Calculated properties

rVV10 predicts that a sheet of MoReS3Se in Pm (1 layer) (remark: doubtful) has a work function of 4.40 eV. PBEsol gives tetragonal BiTa₂Ge₂Sb in P4mm, No. 99 a volume of 19.3 Å³/atom. PBE+D3 gives monoclinic Cd₃HgSe₂S₂ in Pm, No. 6 (remark: doubtful: it includes the strain energy of another functional's geometry) an energy of mixing from Cd3HgSe4 and Cd3HgS4 in the Pm structure of 2.095 meV/atom. PBEsol gives the monoclinic TaW₂Mo(001) surface in C2/c, No. 15 (film 6.8 angstroms in thickness) a work function of 4.78 eV. PBE0@PBE gives a (001) film of SrS (about 12 Å thick) a calculated smallest direct gap of 4.340 eV. MACE-MPA-0 (machine-learned potential) gives In2Al2P3As in Cmm2 a bulk modulus of 80 GPa. GFN1-xTB (tight binding) predicts that trigonal SnSi₇C₄Ge₄ in P3m1, No. 156 has an elastic constant C33 of 229.1 GPa and an elastic constant C44 of 40.29 GPa. r2SCAN predicts that the monoclinic CoPd(001) surface in C2/m, No. 12 (film 17.5 angstroms in thickness) has a net magnetic moment of 1.17 μB/atom. PBE predicts that a neutral vacancy on the Ti sublattice (next to 6 N) in trigonal Ti₂NbCN₂ in P3m1, No. 156 (calculated in a cell of 24 atoms) has a density of states within about 0.4 eV of the Fermi level of 0.343 states/eV per atom. PBE+D3(BJ) predicts that a two-dimensional crystal of hexagonal BiVC₂ in P6₃mc, No. 186 (3 monolayers) (remark: doubtful) has a work function of 5.65 eV. PBEsol predicts that rhombohedral ordered Sc₀.₅In₀.₅N in R3̄m, No. 166 has a hole mass (harmonic mean over directions) of 0.402 m_e, a shear modulus (Hill average) of 110.2 GPa, a Young's modulus (Hill average) of 278.5 GPa, an elastic constant C11 of 384.6 GPa and an elastic constant C12 of 114.1 GPa. PBEsol predicts that the tetragonal lithium nitride hydride(001) surface in I4₁/a, No. 88 (film 4.9 angstroms in thickness) has a surface energy of 0.85 J/m2. WC predicts that a Sb dopant on a Si site (next to 3 Ge and 1 Si) in cubic ordered Si₀.₆₂₅Ge₀.₃₇₅ in P4̄3m, No. 215 (20% Sb doping) has a calculated gap between filled and empty levels of 0.000 eV. PBEsol gives the (010) surface of CoWP in Pnma (3.8 Å film) a density of states within about 0.2 eV of the Fermi level of 1.069 states/eV per atom. r2SCAN predicts that monoclinic Mo₃Al₃SiGe₂ in C2, No. 5 has a density of 6.819 g/cm³, a mean distance to the nearest neighbour of 2.591 Å, a lattice constant a of 4.791 Å, a lattice constant b of 8.296 Å, a lattice constant c of 6.643 Å and a β of the conventional cell of 90.22 °. PBEsol predicts that rhombohedral Li₄MgHg₂Ge in R3m, No. 160 has an elastic constant C33 of 97.13 GPa and an elastic constant C44 of 20.17 GPa. r2SCAN gives a neutral Ga-on-Mg antisite in Mg2GaAl3O8 in R-3m (28-atom cell) a mean outward shift of the defect site's first shell of neighbours of 0.029 Å and a largest shift of a host atom of 0.050 Å. PBE gives Li substituting for Ni in MnNiCl4 in Cmmm (1 in 4) a lattice constant a of 8.247 Å, a lattice constant b of 8.437 Å, a lattice constant c of 3.606 Å, a mean distance from the doped site to its 6 nearest neighbours of 2.540 Å and a change in volume per atom of 0.815 %. WC gives the wurtzite aluminum phosphide(112̄0) surface in P6₃mc, No. 186 (film 7.7 angstroms in thickness) (remark: doubtful: it includes the strain energy of another functional's geometry) a surface energy of 0.90 J/m2. SevenNet-l3i5 (machine-learned potential) gives monoclinic Mg₃Zn₄O₇ in Cm, No. 8 a shear modulus (Hill average) of 41.76 GPa, a Young's modulus (Hill average) of 112.6 GPa and a Poisson's ratio (Hill average) of 0.348. r2SCAN predicts that a neutral vacancy on the Al sublattice (site 5 of 5) in trigonal ordered W₀.₅Mo₀.₅Al₅ in P312, No. 149 (calculated in a cell of 36 atoms) has a density of states within about 0.4 eV of the Fermi level of 0.255 states/eV per atom. PBEsol gives rhombohedral CdHgSTe in R3m, No. 160 a lattice constant a of 4.370 Å and a lattice constant c of 21.43 Å. LDA predicts that half-Heusler titanium nickel tin (remark: doubtful: it includes the strain energy of another functional's geometry) has a formation energy of -0.63 eV/atom. HSE06@PBE predicts that InAlN2 in I-42d has a calculated widest gap near the Fermi level of 2.631 eV and a calculated gap between filled and empty levels of 2.631 eV. Experiment gives Al0.5In0.5N (alloy, wurtzite, P63mc) an optical gap of 2.56 eV (film, sputtered on sapphire, degenerate n-type 10^20-10^21 cm-3, Burstein-Moss shifted). PBE gives a Zn dopant on an Al site in trigonal Ag₂GaAlO₄ in P3̄m1, No. 164 (sublattice concentration 1/4) a net spin moment of the cell of 0.973 μB and a largest spin moment on one atom of 0.074 μB. PBEsol gives Cs2AgInCl6 double perovskite in Fm-3m a bulk modulus of 33 GPa. PBE gives trigonal ordered Sn₀.₅Ge₀.₂₅Si₀.₂₅ in P3m1, No. 156 a calculated band gap of 0.00 eV. PBEsol gives neutral interstitial Li in trigonal NbSi₃C₄ in P3m1, No. 156 (calculated in a cell of 32 atoms) a density of states within about 0.4 eV of the Fermi level of 0.331 states/eV per atom. PBEsol predicts that In4Se3 in Pnnm (remark: doubtful: it includes the strain energy of another functional's geometry) has a formation energy of -0.40 eV/atom. PBEsol predicts that trigonal titanium dioxide in P3₂21, No. 154 (remark: doubtful) has a mean distance to the nearest neighbour of 1.808 Å. vdW-DF predicts that the orthorhombic CoSbO₄(110) surface in Imma, No. 74 (film 4.2 angstroms in thickness) has a surface energy of 0.91 J/m2. r2SCAN+D3(BJ) predicts that N substituting for O (site 1 of 3) in InAlO3 in R3m (8.33% N) has a net spin moment of the cell of 1 μB and a largest spin moment on one atom of 0.240 μB.